- RuIr in Cmmm, No. 65: revPBE (remark: doubtful: it includes the strain energy of another functional's geometry) formation energy per atom 0.44 eV/atom
- 21R-SiC in R3m: LDA formation energy per atom -0.28 eV/atom; vs observed: SiC (cubic, beta, F-43m): formation enthalpy = -65.3 kJ/mol, or -0.338 eV/atom (298.15 K)
- LiIr2Sn in Fm-3m, No. 225: r²SCAN formation energy per atom -0.33 eV/atom
- Ge6C5 in C2/m: vdW-DF-cx (remark: doubtful: it includes the strain energy of another functional's geometry) formation energy per atom 1.06 eV/atom
- PdTe in R-3m, No. 166: LDA formation energy per atom -0.24 eV/atom; vs observed: PdTe (P63/mmc): formation enthalpy = -39 kJ/mol (298 K)
- Sm3NiAlS7 in P63: PBE formation energy per atom -1.86 eV/atom
- CrMnTe2 in P-3m1, No. 164: PBEsol formation energy per atom 0.02 eV/atom
- Ni3Fe in Pmmn, No. 59: LDA (remark: doubtful: it includes the strain energy of another functional's geometry) formation energy per atom 0.00 eV/atom
- ordered SrZr0.5Hf0.5O3 in Amm2, No. 38, relaxed from the Cm phase: vdW-DF-C09 (remark: doubtful: it includes the strain energy of another functional's geometry) formation energy per atom -3.66 eV/atom
- Cd2AsCl in P3m1, No. 156: PBE+D3(BJ) formation energy per atom -0.34 eV/atom
- Au3PdSn4 in P-3m1, No. 164: PBEsol formation energy per atom -0.30 eV/atom
- NaCa3V4O12 in R-3, No. 148: PBE+U formation energy per atom -2.77 eV/atom